First-principles data

compound  space group  case  measured  method  result
zinc-blende AlP  F-43m  +3% shear strain between [110] and [001]  unstrained AlP (F-43m): refractive index = 3.03 (near the band gap wavelength); unstrained AlP (zinc-blende, F-43m): electronic permittivity = 7.5  r2SCAN  lowest optical-branch frequency at the BZ center (negative for an imaginary mode) 434.7 cm-1; mean high-frequency relative permittivity 7.337; static refractive index n(0) averaged over directions 2.709
Zr$_2$Pt$_2$GaSb  #122  at 2 GPa  -  PBEsol  lowest optical-branch frequency at the BZ center (negative for an imaginary mode) 99.24 cm-1
ordered GaSe$_{0.5}$S$_{0.5}$  #156  -  -  HSE06+D3  lowest optical-branch frequency at the BZ center (negative for an imaginary mode) 12.90 cm-1
MnFe$_2$Co$_3$  #123  -2.4% biaxial strain in the (110) plane  -  MACE-MPA-0 (machine-learned potential)  lowest optical-branch frequency at the BZ center (negative for an imaginary mode) 142.8 cm-1